Computed values

Compound, Symmetry, Case, Theory, Density of states within about 0.4 eV of the Fermi level [states/eV per atom]
trigonal Ca2NiC2, P-3m1, -, rev-vdW-DF2, 0.527
trigonal NiAg3In6, P3m1, "neutral vacancy on the Ag sublattice (site 3 of 3), simulation box of 30 atoms", WC, 0.354